Simulation summary

## GeBiSbSe₄ [#160], ultrathin sheet, layer count 1
r²SCAN+rVV10 results
computed minimum vertical band gap: 0.542 eV

## Sb₂Se₂Te [#160], ultrathin sheet, 3 monolayers
PBE+D3(BJ) results
cleaving energy: 0.49 J/m^2

## CoAl₆ [#12], (001)-oriented surface, film 12.7 angstroms in thickness
MEAM (force field) results
surface energy: 0.95 J/m^2

## karrooite (MgTi₂O₅), (001)-oriented surface, film 15.2 angstroms in thickness
DFT (PBEsol) results
VBM depth below vacuum: 6.17 eV